crystal & space group & case & theory & result & lab value \\
\hline
hexagonal Ge$_{2}$Sb$_{2}$Te$_{5}$ & - & (0001)-oriented surface & r2SCAN+rVV10 & IP 4.94 eV & - \\
Cd$_{4}$BeTe$_{5}$ & I$\bar{4}$, tetragonal & carriers: electrons & a thermal average over PBEsol's bands (fitted to HSE06's, with spin-orbit coupling) & electron conductivity effective mass (HSE06) 0.130 mₑ & - \\
Al$_{5}$Sb$_{3}$Te$_{3}$ & Cm, monoclinic & - & DD-r2SCANH with spin-orbit coupling & energy by which the lowest direct gap exceeds the band gap with the DD-r2SCANH functional 0.22 eV & - \\
dolomite-type MgSn(BO$_{3}$)$_{2}$ & - & - & HSE06 hybrid DFT & theoretical smallest direct band-gap energy E$_{g}$,dir 6.00 eV; theoretical E$_{g}$ (with SOC) 5.90 eV; D$_{calc}$ 4.51 g/cm³; decomposition energy (negative if stable) -6 meV/atom & - \\
Pt32Be & Pm-3m & no spin & r2SCAN meta-GGA & E$_{f}$ 0.00 eV per atom & - \\
Y$_{15}$CrO$_{16}$(O$_{2}$)$_{8}$ & Cm, monoclinic & - & r2SCAN meta-GGA & shear elastic modulus 59 GPa; Young's modulus 157 GPa & - \\
Th$_{5}$Si$_{4}$ & P4$_{1}$2$_{1}$2, tetragonal & (112)-oriented surface & r2SCAN meta-GGA & specific surface energy 1.40 J m⁻² & - \\
scheelite-type BaMoO$_{4}$ & - & - & r2SCAN+rVV10 & D$_{calc}$ 5.00 g/cm³; decomposition energy (negative if stable) -92 meV/atom; cohesion energy 6.06 eV per atom & density = 4.975 g/cm³ (scheelite) \\
Ni$_{12}$Pt$_{2}$Si$_{7}$ & P$\bar{6}$, hexagonal & neutral Pt vacancy & r2SCAN meta-GGA & vacancy-induced change in total magnetic moment 0.00 μ_B & - \\
Co24Pt5 & I-43m & j: 1.25, double counting: fixed, kelvin: 600 & r2SCAN+DMFT at 600 K with J = 1.25 eV and a fixed double counting, paramagnetic & PM-state E$_{gap}$ (DMFT) 0.0 eV; largest long-lived local moment along one axis in paramagnetic DMFT 1.18 μ_B; maximum instantaneous local moment along a single axis (DMFT) 1.78 μ_B & - \\
CsSrCl$_{3}$ & Pnma, orthorhombic & Br interstitial & the study of a defect in DD-RSH-CAM (in r2SCAN+rVV10's lattice) & E$_{C}$ − E$_{D}$ (DD-RSH-CAM) 5.61 eV; acceptor charge transition level (CTL) of the defect above E$_{V}$ in DD-RSH-CAM 3.45 eV; DD-RSH-CAM depth of the defect's deepest level from the nearer band edge 3.45 eV & - \\
Sn$_{3}$Te$_{2}$Se & P$\bar{3}$m1, trigonal & - & GGA-PBEsol & shear elastic modulus 31 GPa; Young's modulus 78 GPa & - \\